{"formula": "monoclinic Ni5Ir", "sg": "Cm", "xc": "r2SCAN meta-GGA", "Ni 3d contribution to N(EF) in states per eV per Ni atom": 1.34, "Ir 5d contribution to N(EF) in states per eV per Ir atom": 1.02}
{"formula": "monoclinic Ag2ZnGa8", "sg": "C2/m", "xc": "r2SCAN meta-GGA", "Ag 4d contribution to N(EF) in states per eV per Ag atom": 0.053, "Zn 3d contribution to N(EF) in states per eV per Zn atom": 0.011, "Ga 4s contribution to N(EF) in states per eV per Ga atom": 0.077, "Ga 4p contribution to N(EF) in states per eV per Ga atom": 0.29}
{"formula": "monoclinic Sc8CoGa2", "sg": "C2/m", "xc": "r2SCAN meta-GGA", "Sc 3d contribution to N(EF) in states per eV per Sc atom": 0.89, "Co 3d contribution to N(EF) in states per eV per Co atom": 0.29, "Ga 4s contribution to N(EF) in states per eV per Ga atom": 0.010, "Ga 4p contribution to N(EF) in states per eV per Ga atom": 0.19}
{"formula": "tetragonal Ba2Ag4Sn3Ge", "sg": "P-4m2", "xc": "r2SCAN meta-GGA", "Ba 5d contribution to N(EF) in states per eV per Ba atom": 0.49, "Ag 4d contribution to N(EF) in states per eV per Ag atom": 0.085, "Sn 5s contribution to N(EF) in states per eV per Sn atom": 0.046, "Sn 5p contribution to N(EF) in states per eV per Sn atom": 0.70, "Ge 4s contribution to N(EF) in states per eV per Ge atom": 0.078, "Ge 4p contribution to N(EF) in states per eV per Ge atom": 0.53}
{"formula": "Zr2Ni", "sg": "Pnma", "xc": "r2SCAN meta-GGA", "Zr 4d contribution to N(EF) in states per eV per Zr atom": 0.76, "Ni 3d contribution to N(EF) in states per eV per Ni atom": 0.36}
{"formula": "monoclinic Y6S5", "sg": "C2/m", "xc": "r2SCAN meta-GGA", "Y 4d contribution to N(EF) in states per eV per Y atom": 0.67, "S 3p contribution to N(EF) in states per eV per S atom": 0.061}
{"formula": "YRuAl11", "sg": "C2/m", "xc": "r2SCAN meta-GGA", "Y 4d contribution to N(EF) in states per eV per Y atom": 0.57, "Ru 4d contribution to N(EF) in states per eV per Ru atom": 0.49, "Al 3p contribution to N(EF) in states per eV per Al atom": 0.21}
{"formula": "Ni3AuGe6", "sg": "R-3m", "xc": "r2SCAN meta-GGA", "Ni 3d contribution to N(EF) in states per eV per Ni atom": 0.38, "Au 5d contribution to N(EF) in states per eV per Au atom": 0.10, "Ge 4s contribution to N(EF) in states per eV per Ge atom": 0.085, "Ge 4p contribution to N(EF) in states per eV per Ge atom": 0.21}
{"formula": "rhombohedral Rh4Zn3Si", "sg": "R-3m", "xc": "r2SCAN meta-GGA", "Rh 4d contribution to N(EF) in states per eV per Rh atom": 0.41, "Zn 3d contribution to N(EF) in states per eV per Zn atom": 0.013, "Si 3p contribution to N(EF) in states per eV per Si atom": 0.14}
{"formula": "monoclinic HfVTe4", "sg": "P2/m", "xc": "r2SCAN+rVV10", "Hf 5d contribution to N(EF) in states per eV per Hf atom": 0.14, "V 3d contribution to N(EF) in states per eV per V atom": 0.76, "Te 5s contribution to N(EF) in states per eV per Te atom": 0.007, "Te 5p contribution to N(EF) in states per eV per Te atom": 0.27}
{"formula": "tetragonal LaZrRh2", "sg": "P4/mmm", "xc": "r2SCAN meta-GGA", "La 5d contribution to N(EF) in states per eV per La atom": 0.90, "La 4f contribution to N(EF) in states per eV per La atom": 0.096, "Zr 4d contribution to N(EF) in states per eV per Zr atom": 0.62, "Rh 4d contribution to N(EF) in states per eV per Rh atom": 0.42}
{"formula": "monoclinic La6Ir3Sb", "sg": "P2_1/m", "xc": "r2SCAN meta-GGA", "La 5d contribution to N(EF) in states per eV per La atom": 0.68, "La 4f contribution to N(EF) in states per eV per La atom": 0.059, "Ir 5d contribution to N(EF) in states per eV per Ir atom": 0.11, "Sb 5s contribution to N(EF) in states per eV per Sb atom": 0.010, "Sb 5p contribution to N(EF) in states per eV per Sb atom": 0.17}
{"formula": "orthorhombic Ca3Pd4Zn4", "sg": "Immm", "xc": "r2SCAN meta-GGA", "Ca 3d contribution to N(EF) in states per eV per Ca atom": 0.33, "Pd 4d contribution to N(EF) in states per eV per Pd atom": 0.14, "Zn 3d contribution to N(EF) in states per eV per Zn atom": 0.007}
{"formula": "Ca2Pt6Ge3", "sg": "P-62m", "xc": "r2SCAN meta-GGA", "Ca 3d contribution to N(EF) in states per eV per Ca atom": 0.21, "Pt 5d contribution to N(EF) in states per eV per Pt atom": 0.35, "Ge 4s contribution to N(EF) in states per eV per Ge atom": 0.047, "Ge 4p contribution to N(EF) in states per eV per Ge atom": 0.37}
{"formula": "monoclinic Fe3Ni6Ga", "sg": "P2_1/m", "xc": "r2SCAN meta-GGA", "Fe 3d contribution to N(EF) in states per eV per Fe atom": 0.57, "Ni 3d contribution to N(EF) in states per eV per Ni atom": 0.53, "Ga 4s contribution to N(EF) in states per eV per Ga atom": 0.052, "Ga 4p contribution to N(EF) in states per eV per Ga atom": 0.22}
{"formula": "CoIn2TeO8", "sg": "Cmmm", "xc": "r2SCAN+U", "Co 3d contribution to N(EF) in states per eV per Co atom": 0.32, "In 5s contribution to N(EF) in states per eV per In atom": 0.007, "In 5p contribution to N(EF) in states per eV per In atom": 0.014, "Te 5s contribution to N(EF) in states per eV per Te atom": 0.002, "Te 5p contribution to N(EF) in states per eV per Te atom": 0.005, "O 2p contribution to N(EF) in states per eV per O atom": 0.25}
{"formula": "triclinic KCu2SnF8", "sg": "P-1", "xc": "r2SCAN+U", "Cu 3d contribution to N(EF) in states per eV per Cu atom": 1.83, "Sn 5s contribution to N(EF) in states per eV per Sn atom": 0.038, "Sn 5p contribution to N(EF) in states per eV per Sn atom": 0.012, "F 2p contribution to N(EF) in states per eV per F atom": 0.082}
{"formula": "BaAgSnTe3", "sg": "P21/m", "xc": "r2SCAN+rVV10", "Ag 4d contribution to N(EF) in states per eV per Ag atom": 0.076, "Ba 5d contribution to N(EF) in states per eV per Ba atom": 0.20, "Sn 5s contribution to N(EF) in states per eV per Sn atom": 0.50, "Sn 5p contribution to N(EF) in states per eV per Sn atom": 0.029, "Te 5s contribution to N(EF) in states per eV per Te atom": 0.007, "Te 5p contribution to N(EF) in states per eV per Te atom": 0.51}
{"formula": "triclinic Zr13Zn2", "sg": "P-1", "xc": "r2SCAN meta-GGA", "Zr 4d contribution to N(EF) in states per eV per Zr atom": 0.81, "Zn 3d contribution to N(EF) in states per eV per Zn atom": 0.015}
{"formula": "La3Ni4Al4", "sg": "I-43m", "xc": "r2SCAN meta-GGA", "La 5d contribution to N(EF) in states per eV per La atom": 0.69, "La 4f contribution to N(EF) in states per eV per La atom": 0.059, "Ni 3d contribution to N(EF) in states per eV per Ni atom": 0.46, "Al 3p contribution to N(EF) in states per eV per Al atom": 0.34}
{"formula": "Ni2RhS4", "sg": "Imma", "xc": "r2SCAN meta-GGA", "Ni 3d contribution to N(EF) in states per eV per Ni atom": 0.62, "Rh 4d contribution to N(EF) in states per eV per Rh atom": 0.44, "S 3p contribution to N(EF) in states per eV per S atom": 0.42}
{"formula": "monoclinic Ag13Al5", "sg": "Pm", "xc": "r2SCAN meta-GGA", "Ag 4d contribution to N(EF) in states per eV per Ag atom": 0.042, "Al 3p contribution to N(EF) in states per eV per Al atom": 0.35}
{"formula": "monoclinic Pd2Au3Al2", "sg": "C2/m", "xc": "r2SCAN meta-GGA", "Pd 4d contribution to N(EF) in states per eV per Pd atom": 0.17, "Au 5d contribution to N(EF) in states per eV per Au atom": 0.076, "Al 3p contribution to N(EF) in states per eV per Al atom": 0.31}
{"formula": "monoclinic NbW2Mo8", "sg": "C2/m", "xc": "r2SCAN meta-GGA", "Nb 4d contribution to N(EF) in states per eV per Nb atom": 0.35, "W 5d contribution to N(EF) in states per eV per W atom": 0.34, "Mo 4d contribution to N(EF) in states per eV per Mo atom": 0.41}
{"formula": "monoclinic Fe3Ni8", "sg": "C2/m", "xc": "r2SCAN meta-GGA", "Fe 3d contribution to N(EF) in states per eV per Fe atom": 0.35, "Ni 3d contribution to N(EF) in states per eV per Ni atom": 0.86}
{"formula": "monoclinic Pr2Co2Al", "sg": "C2/c", "xc": "r2SCAN meta-GGA", "Pr 5d contribution to N(EF) in states per eV per Pr atom": 0.65, "Co 3d contribution to N(EF) in states per eV per Co atom": 0.77, "Al 3p contribution to N(EF) in states per eV per Al atom": 0.45}
{"formula": "hexagonal ScZr11", "sg": "P6/mmm", "xc": "r2SCAN meta-GGA", "Sc 3d contribution to N(EF) in states per eV per Sc atom": 0.54, "Zr 4d contribution to N(EF) in states per eV per Zr atom": 0.78}
{"formula": "hexagonal Zr5GeBi3", "sg": "P6_3/mcm", "xc": "r2SCAN meta-GGA", "Zr 4d contribution to N(EF) in states per eV per Zr atom": 0.77, "Ge 4s contribution to N(EF) in states per eV per Ge atom": 0.007, "Ge 4p contribution to N(EF) in states per eV per Ge atom": 0.16, "Bi 6s contribution to N(EF) in states per eV per Bi atom": 0.021, "Bi 6p contribution to N(EF) in states per eV per Bi atom": 0.11}
{"formula": "monoclinic Au6Ga2Sn", "sg": "C2/m", "xc": "r2SCAN meta-GGA", "Au 5d contribution to N(EF) in states per eV per Au atom": 0.093, "Ga 4s contribution to N(EF) in states per eV per Ga atom": 0.12, "Ga 4p contribution to N(EF) in states per eV per Ga atom": 0.38, "Sn 5s contribution to N(EF) in states per eV per Sn atom": 0.076, "Sn 5p contribution to N(EF) in states per eV per Sn atom": 0.49}
{"formula": "tetragonal Sr2Cu3ZnAl4", "sg": "P-4m2", "xc": "r2SCAN meta-GGA", "Sr 4d contribution to N(EF) in states per eV per Sr atom": 0.60, "Cu 3d contribution to N(EF) in states per eV per Cu atom": 0.10, "Zn 3d contribution to N(EF) in states per eV per Zn atom": 0.016, "Al 3p contribution to N(EF) in states per eV per Al atom": 0.61}
{"formula": "hexagonal BaSr2Zn6", "sg": "P6/mmm", "xc": "r2SCAN meta-GGA", "Ba 5d contribution to N(EF) in states per eV per Ba atom": 1.21, "Sr 4d contribution to N(EF) in states per eV per Sr atom": 0.90, "Zn 3d contribution to N(EF) in states per eV per Zn atom": 0.006}
{"formula": "orthorhombic Pu2ClF6", "sg": "Immm", "xc": "r2SCAN+U", "Pu 6d contribution to N(EF) in states per eV per Pu atom": 0.014, "Pu 5f contribution to N(EF) in states per eV per Pu atom": 2.75, "Cl 3p contribution to N(EF) in states per eV per Cl atom": 0.15, "F 2p contribution to N(EF) in states per eV per F atom": 0.039}